DFT results

compound  system  functional  remark  EB(In 3d) − ⟨EB(In 3d, defect-free film)⟩ [eV]
amorphous InGaZnO4 (cooled at 270 K/ps)  In atom (with a share of the trapped electrons; neighbours O at 2.09, 2.23, 2.31 and 2.59 Å; nearest metal Zn at 2.50 Å; 4.33 Å from the defect) at interstitial H (charge -1; as a hydroxyl; nearest metals Ga at 2.5 Å, Zn at 2.6 Å, Ga at 2.6 Å, In at 2.8 Å and Ga at 3.0 Å)  r²SCAN ΔSCF  not checked against measurements; a learned potential made the glass; metals trap two of the electrons, and in HSE06 such forms are almost never as stable as charge +1; includes a lasting rearrangement of the glass; without the cell's charged background, about 0.2 eV higher per unit of positive charge  -0.41